DFT results

RPBE + transition-state theory with r2SCAN vibrations predicts that RhAl (rhodium aluminide) [Pm-3m, No. 221] (0.2 at.% excess Al) (remark: the same calculation in r2SCAN missed its lab check on diffusion in compounds; a lower path may exist) has a Arrhenius activation energy at 300 °C of the net-transport (not tracer) diffusivity of Al of 3.46 eV, a log10 of the net-transport (not tracer) diffusivity of Al in cm²/s at 100 °C of -48.1, a log10 of the net-transport (not tracer) diffusivity of Al in cm²/s at 300 °C of -31.8 and a log10 of the net-transport (not tracer) diffusivity of Al in cm²/s at 400 °C of -27.3.

r²SCAN gives magnesium in place of an tantalum atom in amorphous Ru50Ta50 (mean over sites) (remark: not checked against measurements; a learned potential made the glass; only 2 sites gave a value) a substitution energy (against bulk Mg and bulk Ta) of 0.77 eV.

ωB97X-D3(BJ) gives gaseous SnH3(NHtBu)⁻ (doublet, anion of: (tert-butylamido)trihydridotin) (remark: the ion is at best metastable) a Hirshfeld charge on the Sn atom of -0.01 e, a least positive Hirshfeld charge on one lone H on the central Sn of -0.21 e, a most positive Hirshfeld charge on one lone H on the central Sn of -0.16 e, a Hirshfeld charge on the tert-butylamido ligand of -0.46 e, a Hirshfeld spin population on the Sn atom of 0.50 and a lowest Hirshfeld spin population on one lone H on the central Sn of 0.01.

r²SCAN predicts that W on Ga's site with added H near the interface of amorphous SiO2 on amorphous InGaZnO4 (model 2) (2.5 Å into the amorphous InGaZnO4 from interface 1) (remark: one site in one model; one charge is only metastable; the glass itself may hold the carrier; the passivant doesn't stay bonded at the defect; includes a wider rearrangement of the stack; its depth differs with its charge; the same calculation in HSE06 missed its lab check) has a transition level above valence band of amorphous InGaZnO4 (+1/0) of 2.44 eV.

r2SCAN+rVV10//rev-vdW-DF2 predicts that CH3C(O)2CHC(CH)O* + O* → CH3C(O)2CHC(C)O* + OH* on Ru(10-11) (remark: the same calculation in rev-vdW-DF2 missed its lab check) has an activation barrier from the separately adsorbed reactants of 1.65 eV.

r2SCAN on r2SCAN+rVV10 geometries gives the reaction Si-CH3 + NH3 → Si-NH2 + CH4 of one molecule with one Si-CH3 bond in methyl-terminated OSG (SiCOH) with Me/Si ≈ 0.67 (Si27C18O45H54 cell) (at one 1.83 Å bond picked for a low transition state, with the attacked Si bonded to 3 O and 1 C, and the leaving C to 3 H and 1 Si at angles of 110°, 110° and 113° to the bond) (remark: the same calculation in r2SCAN+rVV10 missed its lab check on reaction energies; the glass is a bond-switching model) a reaction energy (from the free gas and the empty glass, with the by-product removed to the gas, negative if favourable) of -0.76 eV.

B3LYP-D4/C-PCM with no outer waters predicts that aqueous [Mg(OH)2(H2O)4] (distorted octahedral, singlet) has a highest harmonic wavenumber of 3841 cm-1.

ωB97X-D3(BJ) predicts that the gas-phase ligand exchange RhCl3 + Zn(C2H5)2 → Rh(C2H5)Cl2 + Zn(C2H5)Cl (remark: a ground state's spin is unsure) has a Rh-C distance (new bond in the first product) of 1.96 Å, a Rh-C Mayer bond order (new bond in the first product) of 1.03 and a Hirshfeld charge on the Rh in the first product of 0.39 e.

ωB97M-V//ωB97X-D3(BJ) gives gaseous ScCl3(NHMe2) (name: trichloro(dimethylamine)scandium) a Cl 3p share of the orbital emptied by vertical ionization of 100 % and a root-mean-square radius of the orbital emptied by vertical ionization of 2.5 Å.

PBE0-D3(BJ)/SMD//B3LYP-D4 with no outer waters gives the complexation equilibrium [Co(C3H2O4)(H2O)4](aq) + C3H2O4²⁻(aq) ⇌ [Co(C3H2O4)2(H2O)2]²⁻(aq) + 2 H2O (ligand, in any protonation state: malonate) (remark: the same calculation in ωB97M-V/SMD missed its lab check; the method's mean absolute error on like measurements is 8.8 log units) a log10 of the binding constant at 25 °C of 10.0.

ωB97X-D3(BJ) predicts that gaseous In(OiPr)2⁺ (singlet, cation of: diisopropoxoindium) (remark: the ion is at best metastable) has a Hirshfeld charge on the In atom of 0.94 e and a Hirshfeld charge on each isopropoxo ligand of 0.03 e.

HSE06//r2SCAN+rVV10 gives F/NH-terminated β-Si3N4(0001) (6.0 F/nm², 6.0 NH/nm²) after adsorption of 0.7 HF/nm² (1.50 nm² cell) a shift of the vacuum level from the unmodified surface (against the potential deep in the slab) of 0.10 eV.

HSE06-D3(BJ)//r2SCAN+rVV10 gives the reaction Hf(acac)2* + Hacac(g) → Hf(acac)3* + H* (on O) at a top Hf atom (originally bonded to 6 O) on bare (-111) surface of monoclinic HfO2 (1.31 nm² cell) (remark: not checked against measurements; a state may be metastable; crowded by its periodic images; the last uptake includes an O atom's return to its site) a reaction energy of the ligand's uptake of -0.19 eV.

r2SCAN on HSE06 geometries predicts that the NV center (V_C–N_C) in cubic diamond (carbon) (charge -1, spin 1, about C3v symmetry, nucleus: C with 4 C at 1.53 to 1.55 Å, 2.44 Å from the atom with the most spin, mean of 3 alike) (remark: in a test radical the isotropic part was over 25% off the all-electron value) has an isotropic ¹³C hyperfine coupling a of 15.0 MHz and an axial ¹³C hyperfine coupling b (A∥ = a + 2b) of 1.86 MHz.

a collision-limit estimate on PBE0-D3(BJ) predicts that the gas-phase reaction B(NMe2)2 → B(NMe2) + NMe2 (remark: not checked against measurements) has a log10 of an upper bound on the high-pressure rate constant in s⁻¹ (200 °C) of -18.4, a log10 of an upper bound on the high-pressure rate constant in s⁻¹ (300 °C) of -11.9 and a log10 of an upper bound on the high-pressure rate constant in s⁻¹ (400 °C) of -7.3.

ωB97M-V//PBE0-D3(BJ) predicts that the gas-phase reaction SnCl3(NH2) → SnCl2(NH2) + Cl has a bond dissociation enthalpy at 298 K of 353.5 kJ/mol, a Gibbs energy of reaction at 298 K and 1 bar of 314 kJ/mol, a Gibbs energy of reaction at 500 K and 1 bar of 286 kJ/mol and a Gibbs energy of reaction at 700 K and 1 bar of 258 kJ/mol.

scalar-relativistic Hartree-Fock predicts that an isolated system of one neutral fluorine atom and one neutral xenon atom (lowest electronic state found, relative to the separate atoms) (remark: not checked against measurements) has an interaction energy (0.2 Å apart) of 8781.8 eV, an interaction energy (0.25 Å apart) of 5413.3 eV, an interaction energy (0.3 Å apart) of 3586.1 eV, an interaction energy (0.35 Å apart) of 2506.0 eV, an interaction energy (0.4 Å apart) of 1793.9 eV and an interaction energy (0.45 Å apart) of 1299.5 eV.

B3LYP-D4/C-PCM with no outer waters predicts that C6H6O2 in water (singlet, protonated at phenolic O ×2; ligand, in any protonation state: catecholate) has a highest harmonic wavenumber of 3773 cm-1.

PBE0-D3(BJ) on r2SCAN+rVV10 geometries predicts that one NH3 molecule in densified a-SiO2 (remark: not checked against measurements; the glass is a bond-switching model) has a solution energy at the lowest site (from the free gas, negative if bound, median over 5 cells) of -0.61 eV.

RPBE//rev-vdW-DF2 gives the elementary step H2* + Br* ⟶ HBr* + H* on Br-precovered Mo(110) at 3.6 Br per nm² (1.12 nm² cell) (remark: not checked against measurements) a reaction energy (each species adsorbed separately) of 1.32 eV.

LAK on r2SCAN geometries gives an In atom (bonded to 6 O; 2.87 Å from the defect) at an O vacancy holding one H (charge -1; as H on metal; the missing O was bonded to 3 In; nearest metals In at 1.5 Å, In at 2.1 Å, In at 2.4 Å, Zn at 2.4 Å and In at 3.6 Å) in a-InZnO (In:Zn = 2:1) (remark: such values missed their lab check, which had only other elements; a learned potential made the glass; it may ionize in a larger cell; metals trap two of the electrons, and in HSE06 such forms are almost never as stable as charge +1; includes a lasting rearrangement of the glass) a quadrupole coupling C_Q of ¹¹⁵In of -146 MHz.

r²SCAN predicts that Re2Sc5C7 [Cmmm, No. 65] (r2SCAN structure, axes c < a < b) has a product ρλ of resistivity and mean free path (constant mean free path, along a) of 16.5 ×10⁻¹⁶ Ω m², a product ρλ of resistivity and mean free path (constant mean free path, along b) of 142 ×10⁻¹⁶ Ω m², a product ρλ of resistivity and mean free path (constant mean free path, along c) of 25.1 ×10⁻¹⁶ Ω m² and a product ρλ of resistivity and mean free path (constant mean free path, from the conductivity's mean over directions) of 27.9 ×10⁻¹⁶ Ω m².

r2SCAN with spin–orbit coupling predicts that MgAg2Cd [Fm-3m] (remark: not checked against measurements) has a Fermi surface area summed over both spins of 32.5 Å⁻², a mean Fermi velocity of 14.6 ×10⁵ m/s and a density of states at the Fermi level of 0.257 states/(eV atom).

PBEsol ΔSCF on r2SCAN+rVV10 geometries predicts that an F atom (bonded to C; one of 3 alike) of intact adsorbed CF3 on clean NiAl(110) surface (coverage 1.08 per nm²) (remark: not checked against measurements; at best metastable, as a reacted form is lower) has a core-level F 1s binding-energy shift (relative to F bonded to H in gaseous HF, after adding the adsorbate-free surface's work function) of -3.50 eV.